Calculated properties

At the TPSS level, TaVTeSe7 [P1] (remark: doubtful: it includes the strain energy of another functional's geometry) shows a mixing energy relative to TaVTe₈ and TaVSe₈ in the P422 structure of -0.053 meV/atom. At the TPSS level, TaVTe₄Se₄ [P2, #3] (remark: doubtful: it includes the strain energy of another functional's geometry) shows a mixing energy relative to TaVTe₈ and TaVSe₈ in the P422 structure of -9.110 meV/atom.